Q: What does r2SCAN+rVV10 give for BaCaSn (Pnma, No. 62)?
A: The r2SCAN Boltzmann-transport lattice thermal conductivity κl along the best-conducting direction at 300 K is 1.98 W/(m·K).

Q: What does hybrid DFT (HSE06) give for AgCd2AlSe4 (I-42m, No. 121)?
A: The theoretical bandgap energy is 1.86 eV.

Task: estimate the DFT (r2SCAN) result for MnCo7 (I4/mmm, No. 139).
Answer: volume 11.3 A^3/atom

Q: What does DFT (r2SCAN) give for a (210)-oriented Na3TeF surface (Pm-3m, No. 221)?
A: The specific surface energy is 0.50 J/m².

Q: What does an independent-particle absorption spectrum (r2SCAN, shifted to HSE06's gap) give for CuInTeS (I2_12_12_1, No. 24)?
A: The theoretical offset of the absorption edge above Eg is 0.03 eV, the refractive-index anisotropy at 589 nm is 0.158 and the refractive index at a wavelength of 589 nm is 3.29.

Q: What does r2SCAN+rVV10 give for RhHgTl3 (Pm-3m)?
A: The volume is 28.5 A^3/atom.

Task: estimate the DFT (r2SCAN) result for a (11-2)-oriented LaAu3Si2 surface (C2/m, No. 12).
Answer: specific surface energy 0.87 J/m²

Q: What does hybrid DFT (HSE06) give for CdInSbTe (Pmn21) (temperature: 300)?
A: The lattice part of the thermal conductivity parallel to c at 300 K (Boltzmann transport theory, HSE06 hybrid DFT) is 5.75 W/(m·K) and the HSE06 isotope effect P = κ_pure/κ_nat − 1 on the lattice thermal conductivity at 300 K is 0.75 %.